At the LC-ωPBE-D3(BJ)/SMD//B3LYP-D4 level, In-O bond breaking by H₂O₂(aq), without O-O scission, in In₂O₃ modeled as an InF₂(H₂O)-OIn(OH)₂(H₂O) cluster (3 further explicit waters, etchant at 1 mol/L, a path on which the metal first binds the new group) (remark: this method missed its lab check; a structure keeps a stray imaginary mode; includes the metal's uptake of water; the metal may hold too few waters; forms with a further bridge, which can be much lower, were left out) shows a free energy at 25 °C of the third activated complex (cleavage of the In-O bond) with the separated reactants taken as zero of -14.4 kJ/mol.
According to PBE0-D3(BJ)/SMD//B3LYP-D4, the reaction Si(SiH₃)(OH)₂-SiH₃ + HF (Si-Si cleavage, aqueous, Si cluster model) (6 further explicit waters, etchant at 1 mol/L, associative path) (remark: this method missed its lab check; in ωB97M-V/SMD it lies below a neighboring minimum, so is no barrier from that side) has a free energy of the H-transfer transition state TS3 relative to the isolated reactants at 25 °C of 44.9 kJ/mol.
At the LC-ωPBE-D3(BJ)/SMD//B3LYP-D4 level, the aqueous reaction of OH⁻ and N(CH₃)₄⁺ with Si(NHSiH₃)(OH)₂-NHSiH₃ (a model cluster for Si3N4) that breaks the Si–N bond (3 further explicit waters, etchant at 1 mol/L, its parts already together, associative path) (remark: this method missed its lab check; in ωB97M-V/SMD it lies below a neighboring minimum, so is no barrier from that side) shows a relative Gibbs energy of TS3 (Si-N scission and H transfer, 25 °C, separated reactants = 0) of 33.1 kJ/mol.
According to ωB97M-V/SMD//B3LYP-D4, the aqueous cleavage of the Si-Ge bond of Si(OH)3-GeH3 (a cluster model of SiGe) by acid hydrolysis with H3O⁺ (3 further explicit waters, etchant at 1 mol/L, associative path) (remark: this method missed its lab check; in ωB97M-V/SMD it lies below a neighboring minimum, so is no barrier from that side; probably too high, as the hydronium must stay beside the bond) has a ΔG(TS3, 3 H transfers) vs. separated reactants at 25 °C of 101.2 kJ/mol.